{"formula": "Ti3Pt2Zn", "sg": "Pmma", "xc": "r2SCAN", "density of states N(E) averaged over approximately EF ± 0.4 eV [states/eV per atom]": 0.635, "spin polarization ratio near the Fermi energy [%]": 11.99, "maximum atom-resolved spin moment [μB]": 0.668}
{"formula": "Fe2NiGa", "sg": "F-43m", "case": "neutral Ga(Fe) (next to 4 Fe and 4 Ni), 32-atom cell", "xc": "PBEsol+DMFT", "largest long-lived d-shell local moment in the paramagnetic state [μB]": 2.374, "largest unscreened (instantaneous) d-shell local moment [μB]": 2.639}
{"formula": "KInF3", "sg": "R-3", "xc": "r²SCAN+D3(BJ)", "calculated energy gap [eV]": 3.31}
{"formula": "Sr2Pt3Zn4In", "sg": "C222", "xc": "BEEF-vdW", "density of states N(E) averaged over approximately EF ± 0.4 eV [states/eV per atom]": 0.400}
{"formula": "Ba4CaF10", "sg": "I4/m", "case": "neutral V(Ba), 30-atom cell", "xc": "HSE06", "average outward displacement of the defect's nearest neighbors [Å]": 0.320, "greatest distance moved by any host atom [Å]": 0.860}
{"formula": "SnGe3S2Se2", "sg": "R3m", "case": "neutral Ge vacancy (site 2 of 3), 32-atom cell, from the pure elements", "xc": "r2SCAN", "remark": "doubtful: it relaxed to a cell whose proportions differ from the given one's by over 8%", "defect formation energy [eV]": 0.28}
{"formula": "SrTeO4 (strontium tellurate)", "sg": "Pbcn", "case": "(100)-oriented surface, 8.4 Å film", "xc": "LDA", "remark": "doubtful: it includes the strain energy of another functional's geometry", "E_surf [J/m²]": 0.98}
{"formula": "Ti2Ni2GeSi (010) surface", "sg": "Pmc21", "case": "14.0 Å film", "xc": "LDA", "density of states N(E) averaged over approximately EF ± 0.2 eV [states/eV per atom]": 0.698}